DFT results

Pd2 Pt3 Zn4 in P-3m1 was studied in r2SCAN meta-GGA, where its electric field gradient (EFG) Vzz at palladium nuclei equals -1.81 ×10²¹ V/m², its Pd quadrupolar asymmetry parameter ηQ equals 0.00, its magnitude of CQ(Pd) equals 28.9 MHz and its highest ν_NQR(Pd) equals 8.68 MHz.
M'-type ytterbium tantalate was studied in r2SCAN meta-GGA, where its electric field gradient (EFG) Vzz at tantalum nuclei equals -29.4 ×10²¹ V/m², its Ta quadrupolar asymmetry parameter ηQ equals 0.22, its magnitude of CQ(Ta) equals 2255 MHz and its highest ν_NQR(Ta) equals 481 MHz.
Within r2SCAN+rVV10, Sb3 Te1 in R-3m is found to have an electric field gradient (EFG) Vzz at tellurium nuclei of 2.88 ×10²¹ V/m² and a Te quadrupolar asymmetry parameter ηQ of 0.00.
Within r2SCAN meta-GGA, RbNaIn4 in P6/mmm is found to have an electric field gradient (EFG) Vzz at rubidium nuclei of -1.44 ×10²¹ V/m², a Rb quadrupolar asymmetry parameter ηQ of 0.00, a magnitude of CQ(Rb) of 4.64 MHz, a highest ν_NQR(Rb) of 2.32 MHz, an electric field gradient (EFG) Vzz at sodium nuclei of 0.28 ×10²¹ V/m² and a Na quadrupolar asymmetry parameter ηQ of 0.00.
Nb2MoCu in P4/mmm was studied in r2SCAN meta-GGA, where its electric field gradient (EFG) Vzz at niobium nuclei equals 4.46 ×10²¹ V/m², its Nb quadrupolar asymmetry parameter ηQ equals 0.00, its magnitude of CQ(Nb) equals 34.5 MHz, its highest ν_NQR(Nb) equals 5.75 MHz, its electric field gradient (EFG) Vzz at molybdenum nuclei equals 1.56 ×10²¹ V/m² and its Mo quadrupolar asymmetry parameter ηQ equals 0.00.
Within r2SCAN+U, AcFeSbO6 in P-31c is found to have an electric field gradient (EFG) Vzz at iron nuclei of -1.36 ×10²¹ V/m², a Fe quadrupolar asymmetry parameter ηQ of 0.48, an electric field gradient (EFG) Vzz at actinium nuclei of -26.2 ×10²¹ V/m², an Ac quadrupolar asymmetry parameter ηQ of 0.28, an electric field gradient (EFG) Vzz at antimony nuclei of 6.69 ×10²¹ V/m² and a Sb quadrupolar asymmetry parameter ηQ of 0.60.
Cl1 H1 I1 Np1 in R3m was studied in r2SCAN+rVV10, where its electric field gradient (EFG) Vzz at hydrogen nuclei equals -0.44 ×10²¹ V/m², its H quadrupolar asymmetry parameter ηQ equals 0.04, its magnitude of CQ(H) equals 0.030 MHz, its highest ν_NQR(H) equals 0.023 MHz, its electric field gradient (EFG) Vzz at iodine nuclei equals 8.64 ×10²¹ V/m² and its I quadrupolar asymmetry parameter ηQ equals 0.02.
Within r2SCAN meta-GGA, In2 Sn9 Sr3 in Immm is found to have an electric field gradient (EFG) Vzz at indium nuclei of 6.73 ×10²¹ V/m², an In quadrupolar asymmetry parameter ηQ of 0.62, a magnitude of CQ(In) of 126 MHz and a highest ν_NQR(In) of 20.3 MHz.
Fe1 Ni2 Pt1 in I-4m2 was studied in r2SCAN meta-GGA, where its electric field gradient (EFG) Vzz at iron nuclei equals -2.28 ×10²¹ V/m² and its Fe quadrupolar asymmetry parameter ηQ equals 0.00.
Within r2SCAN+rVV10, CaAgBr4 in P21/c is found to have an electric field gradient (EFG) Vzz at silver nuclei of -5.46 ×10²¹ V/m², an Ag quadrupolar asymmetry parameter ηQ of 0.08, an electric field gradient (EFG) Vzz at calcium nuclei of -1.39 ×10²¹ V/m², a Ca quadrupolar asymmetry parameter ηQ of 0.29, a magnitude of CQ(Ca) of 1.37 MHz and a highest ν_NQR(Ca) of 0.291 MHz.
Within r2SCAN+rVV10, C12H24Cl2CuN4O18Sr2 in P-1 is found to have an electric field gradient (EFG) Vzz at strontium nuclei of -4.19 ×10²¹ V/m², a Sr quadrupolar asymmetry parameter ηQ of 0.55, a magnitude of CQ(Sr) of 30.9 MHz, a highest ν_NQR(Sr) of 5.02 MHz, an electric field gradient (EFG) Vzz at copper nuclei of -13.0 ×10²¹ V/m² and a Cu quadrupolar asymmetry parameter ηQ of 0.20.
Within r2SCAN meta-GGA, Ag4 Se1 Te1 in C2/c is found to have an electric field gradient (EFG) Vzz at tellurium nuclei of -11.2 ×10²¹ V/m², a Te quadrupolar asymmetry parameter ηQ of 0.58, an electric field gradient (EFG) Vzz at selenium nuclei of -11.9 ×10²¹ V/m² and a Se quadrupolar asymmetry parameter ηQ of 0.69.
Au3 Pd4 Sc2 in C2/m was studied in r2SCAN meta-GGA, where its electric field gradient (EFG) Vzz at scandium nuclei equals 0.59 ×10²¹ V/m², its Sc quadrupolar asymmetry parameter ηQ equals 0.52, its magnitude of CQ(Sc) equals 3.12 MHz and its highest ν_NQR(Sc) equals 0.650 MHz.
Ni5RhZn4 in P4/mmm was studied in r2SCAN meta-GGA, where its electric field gradient (EFG) Vzz at rhodium nuclei equals -1.65 ×10²¹ V/m² and its Rh quadrupolar asymmetry parameter ηQ equals 0.00.
Ge2 Na3 Pa1 Te6 in C2/m was studied in r2SCAN+rVV10, where its electric field gradient (EFG) Vzz at protactinium nuclei equals 11.2 ×10²¹ V/m², its Pa quadrupolar asymmetry parameter ηQ equals 0.01, its electric field gradient (EFG) Vzz at germanium nuclei equals -1.43 ×10²¹ V/m², its Ge quadrupolar asymmetry parameter ηQ equals 0.01, its magnitude of CQ(Ge) equals 6.77 MHz and its highest ν_NQR(Ge) equals 1.13 MHz.
Within r2SCAN+rVV10, Cd1 Rb1 Se2 Tl1 in C2/m is found to have an electric field gradient (EFG) Vzz at rubidium nuclei of -2.08 ×10²¹ V/m², a Rb quadrupolar asymmetry parameter ηQ of 0.69, a magnitude of CQ(Rb) of 6.72 MHz, a highest ν_NQR(Rb) of 3.62 MHz, an electric field gradient (EFG) Vzz at thallium nuclei of -11.8 ×10²¹ V/m² and a Tl quadrupolar asymmetry parameter ηQ of 0.66.
Within r2SCAN meta-GGA, As1 Cd1 Na1 O4 in Pnma is found to have an electric field gradient (EFG) Vzz at arsenic nuclei of -3.01 ×10²¹ V/m², an As quadrupolar asymmetry parameter ηQ of 0.60, a magnitude of CQ(As) of 22.6 MHz and a highest ν_NQR(As) of 12.0 MHz.
Within r2SCAN meta-GGA, Cu4 Pt1 Y1 in F-43m is found to have an electric field gradient (EFG) Vzz at yttrium nuclei of 0.00 ×10²¹ V/m², an electric field gradient (EFG) Vzz at platinum nuclei of 0.00 ×10²¹ V/m², an electric field gradient (EFG) Vzz at copper nuclei of -2.39 ×10²¹ V/m², a Cu quadrupolar asymmetry parameter ηQ of 0.00, a magnitude of CQ(Cu) of 12.7 MHz and a highest ν_NQR(Cu) of 6.35 MHz.
Ga1 Ni2 Pd1 in P4/mmm was studied in r2SCAN meta-GGA, where its electric field gradient (EFG) Vzz at nickel nuclei equals -1.17 ×10²¹ V/m², its Ni quadrupolar asymmetry parameter ηQ equals 0.39, its magnitude of CQ(Ni) equals 4.59 MHz, its highest ν_NQR(Ni) equals 2.35 MHz, its electric field gradient (EFG) Vzz at palladium nuclei equals -7.02 ×10²¹ V/m² and its Pd quadrupolar asymmetry parameter ηQ equals 0.00.
Ag1 F6 H1 Sr1 in P-1 was studied in r2SCAN meta-GGA, where its electric field gradient (EFG) Vzz at hydrogen nuclei equals 0.74 ×10²¹ V/m², its H quadrupolar asymmetry parameter ηQ equals 0.08, its magnitude of CQ(H) equals 0.051 MHz and its highest ν_NQR(H) equals 0.039 MHz.
Br8 Cr1 Rb3 Tl3 in C2/m was studied in r2SCAN+U+rVV10, where its electric field gradient (EFG) Vzz at chromium nuclei equals -7.32 ×10²¹ V/m², its Cr quadrupolar asymmetry parameter ηQ equals 0.01, its magnitude of CQ(Cr) equals 26.5 MHz and its highest ν_NQR(Cr) equals 13.3 MHz.
Within r2SCAN+rVV10, C10H9Cl2NO3 in P-1 is found to have an electric field gradient (EFG) Vzz at nitrogen nuclei of -2.19 ×10²¹ V/m², a N quadrupolar asymmetry parameter ηQ of 0.33, a magnitude of CQ(N) of 1.08 MHz and a highest ν_NQR(N) of 0.902 MHz.
Ac3 Pt4 Si2 in C2/m was studied in r2SCAN meta-GGA, where its electric field gradient (EFG) Vzz at silicon nuclei equals 2.18 ×10²¹ V/m² and its Si quadrupolar asymmetry parameter ηQ equals 0.01.
Pd2 Sb2 Sr1 in P21/m was studied in r2SCAN meta-GGA, where its electric field gradient (EFG) Vzz at strontium nuclei equals 1.16 ×10²¹ V/m², its Sr quadrupolar asymmetry parameter ηQ equals 0.18, its magnitude of CQ(Sr) equals 8.53 MHz and its highest ν_NQR(Sr) equals 1.42 MHz.
K2TlCd2F7 in I4/mmm was studied in r2SCAN meta-GGA, where its electric field gradient (EFG) Vzz at cadmium nuclei equals -2.00 ×10²¹ V/m² and its Cd quadrupolar asymmetry parameter ηQ equals 0.00.
Within r2SCAN meta-GGA, Bi1 O6 Sb1 Sn1 in P312 is found to have an electric field gradient (EFG) Vzz at antimony nuclei of 4.77 ×10²¹ V/m², a Sb quadrupolar asymmetry parameter ηQ of 0.00, a magnitude of CQ(Sb) of 62.6 MHz, a highest ν_NQR(Sb) of 18.8 MHz, an electric field gradient (EFG) Vzz at oxygen nuclei of -9.35 ×10²¹ V/m² and an O quadrupolar asymmetry parameter ηQ of 0.47.
I8 In2 Na1 Tl1 in I-4m2 was studied in r2SCAN+rVV10, where its electric field gradient (EFG) Vzz at sodium nuclei equals -0.129 ×10²¹ V/m², its Na quadrupolar asymmetry parameter ηQ equals 0.00, its magnitude of CQ(Na) equals 0.324 MHz, its highest ν_NQR(Na) equals 0.162 MHz, its electric field gradient (EFG) Vzz at thallium nuclei equals 0.66 ×10²¹ V/m² and its Tl quadrupolar asymmetry parameter ηQ equals 0.00.
Ba1 Cu1 La1 Se3 in Pnma was studied in r2SCAN+rVV10, where its electric field gradient (EFG) Vzz at barium nuclei equals 2.15 ×10²¹ V/m², its Ba quadrupolar asymmetry parameter ηQ equals 0.83, its magnitude of CQ(Ba) equals 12.3 MHz, its highest ν_NQR(Ba) equals 6.81 MHz, its electric field gradient (EFG) Vzz at lanthanum nuclei equals -3.28 ×10²¹ V/m² and its La quadrupolar asymmetry parameter ηQ equals 0.75.
Ba2 In1 Sb1 Te5 in Cmc21 was studied in r2SCAN+rVV10, where its electric field gradient (EFG) Vzz at indium nuclei equals 5.27 ×10²¹ V/m², its In quadrupolar asymmetry parameter ηQ equals 0.79, its magnitude of CQ(In) equals 98.4 MHz, its highest ν_NQR(In) equals 15.5 MHz, its electric field gradient (EFG) Vzz at antimony nuclei equals -9.72 ×10²¹ V/m² and its Sb quadrupolar asymmetry parameter ηQ equals 0.15.
Within r2SCAN meta-GGA, Au1 Pt2 Te3 in P-3m1 is found to have an electric field gradient (EFG) Vzz at tellurium nuclei of 17.0 ×10²¹ V/m² and a Te quadrupolar asymmetry parameter ηQ of 0.77.
C18H26N2Se2Sn in C2 was studied in r2SCAN+rVV10, where its electric field gradient (EFG) Vzz at selenium nuclei equals 40.1 ×10²¹ V/m² and its Se quadrupolar asymmetry parameter ηQ equals 0.72.
Within r2SCAN+rVV10, Ba2 Cd1 Te3 in Pnma is found to have an electric field gradient (EFG) Vzz at cadmium nuclei of -1.30 ×10²¹ V/m² and a Cd quadrupolar asymmetry parameter ηQ of 0.64.